Computed values

crystal & method & Hf-H distance (new bond in the first product) [Å] & Hf-H Mayer bond order (new bond in the first product) & Hirshfeld charge on the Hf in the first product [e] & B-O distance (new bond in the second product) [Å] & B-O Mayer bond order (new bond in the second product) & Hirshfeld charge on the B in the second product [e] \\
\hline
the gas-phase ligand exchange HfH2(CH3O)2 + BH3 → HfH3(CH3O) + BH2OCH3 & ωB97X-D3(BJ) & 1.87 & 0.96 & 0.73 & 1.34 & 1.38 & 0.19 \\